Calculated properties

Compound; Space group; Theory; Remark; Mixing energy relative to Si2S3O and Si2Se3O in the C2 structure [meV atom⁻¹]
Si4SeS5O2; P1, triclinic; hybrid DFT (HSE06); doubtful: it includes the strain energy of another functional's geometry; 2.604